First-principles data

monoclinic CSi5 [P2/m] by DFT-LDA -> cell volume per atom 16.0 Å³/atom
tetragonal CaHfNbIr2 [I-4m2] by r2SCAN meta-GGA -> ρ 10.89 g cm⁻³, average nearest-neighbor distance 2.758 angstrom, a 4.463 angstrom, unit cell dimension c 10.66 angstrom, average nearest-neighbor distance at the 4-coordinate Hf site 2.624 angstrom
trigonal Al3NPAs [P3m1], under uniaxial strain of +1% in the [1-100] direction by vdW-DF2 -> E_strain -0.198 meV per atom, applied uniaxial stress (σ > 0 for tension) -0.535 GPa
trigonal Mg2Hg2Se3Te [P3m1], (0001)-plane biaxial strain: -1% by DFT (PBEsol) -> calculated VBM–CBM gap 0.00 eV
rhombohedral Pb4SnS4Se [R-3m] by HSE06 hybrid DFT -> ΔEf -0.53 eV per atom
monoclinic SnH4 [C2/c], pressure: 3 GPa by DD-RSH-CAM -> calculated minimum vertical band gap 6.707 eV
PdO2 [P-3m1] by PET-MAD-S 1.6+D3(BJ) (machine-learned potential) -> cell volume per atom 11.1 Å³/atom
monoclinic Fr2Tl2I3Br [Pm], under uniaxial strain of -1% in the [001] direction by LC-ωPBE -> calculated minimum vertical band gap 8.343 eV
hexagonal Cs2Ag2SeTe [P-6m2] by AM05 (remark: without LO-TO splitting) -> ω_max(Γ) 159 cm-1
Te2As2S [R-3m], at 1 GPa by rev-vdW-DF2 -> ΔV/V -2.564 %
monoclinic MgZn3S2Se2 [Pm] by HSE06 hybrid DFT -> ρ 4.125 g cm⁻³, average nearest-neighbor distance 2.390 angstrom, a 6.487 angstrom, b-axis length 3.978 angstrom, unit cell dimension c 6.904 angstrom, angle between the a and c axes of the conventional cell 90.03 °
rhombohedral CsTlO2 [R-3m], (0001)-plane biaxial strain: -1.5% by DFT-LDA -> calculated minimum vertical band gap 1.504 eV
K2Na2MgZn3P4 [Fmm2], +3% uniaxial strain along [100] by DFT (PBEsol) (remark: without LO-TO splitting) -> ω_max(Γ) 336 cm-1
monoclinic Cu2In2SO3 [Cm] by SevenNet-0 (machine-learned potential) -> lowest optical phonon frequency at Γ (imaginary shown as negative) 64.79 cm-1
TaSi [Pnma], +0.5% uniaxial strain along [001] by OFR2 -> cell volume per atom 15.1 Å³/atom
CdPbS2 [P4/mmm] by DFT (PBEsol) -> lowest optical phonon frequency at Γ (imaginary shown as negative) 35.92 cm-1